hydroxylated (0001) slab of wurtzite ZnO (bridging OH: 5.6 nm⁻²), surface Zn atom (bonded to 3 O, and to O of the adsorbate; 1.2 Å below the adsorbate-free surface's top heavy atom) beside the adsorbed product of the step O-Sn(NMe2)3* + H2O → O-Sn(NMe2)2(OH)* + HNMe2 (earlier: Sn(NMe2)4 binds at O-H and loses NMe2 as HNMe2), coverage 0.92 per nm² by r²SCAN ΔSCF on r²SCAN+rVV10 geometries (remark: its lab check passed, but had no case like this; the slab has an unscreened polarization field; the slab's own field lowers the top's lines by roughly 0.2 eV against the substrate's; the product may have lower forms) -> ΔEB(Zn 2p3/2) relative to the substrate line 0.07 eV, Zn 2p3/2 BE shift from the substrate line (initial-state part only) -0.18 eV